DFT results

DFT (r2SCAN) gives Os2 Si2 Tb1 (space group I4/mmm) an avg. Im ε_inter for λ from 800 to 2500 nm of 24.
DFT (r2SCAN) gives Ba1 Ga1 Mg1 (space group Pnma) an imaginary dielectric function ε2 (interband only) at 0.5 eV of 42, an imaginary dielectric function ε2 (interband only) at 0.75 eV of 29, an imaginary dielectric function ε2 (interband only) at 1 eV of 19, an imaginary dielectric function ε2 (interband only) at 1.25 eV of 17, an imaginary dielectric function ε2 (interband only) at 1.5 eV of 21 and an imaginary dielectric function ε2 (interband only) at 2 eV of 18.
r²SCAN+SOC predicts that F1 Nb3 O7 (space group Cmmm) has a spin-splitting energy ΔE (VB) of 0.00 meV, a spin-splitting parameter α of the valence band of 0.00 eV Å, a conduction-band spin splitting of 0.00 meV and a linear spin-splitting coefficient of the conduction band of 0.00 eV Å.
r²SCAN+rVV10 predicts that Au1 Te2 Y1 (space group Cm) has an n-type DOS effective mass of 0.82 m0, a CB effective density of states at 300 K of 1.9e+19 cm⁻³, an energy separation between the two lowest conduction bands of 0.54 eV, an effective mass (holes) of 0.37 m0, a density-of-states mass md* for holes of 0.49 m0 and a valence-band effective DOS at 300 K of 8.7e+18 cm⁻³.